Computed values

At the r²SCAN level, BaAg6Zn2 (#123) shows a computed band gap of 0.00 eV.

At the r²SCAN level, MgNi2In4 (#166) shows a computed band gap of 0.00 eV.